With DFT-PBEsol, we obtain for intermetallic GdPd (#63) a longest distance from Gd to its first shell of neighbours of 2.999 Å.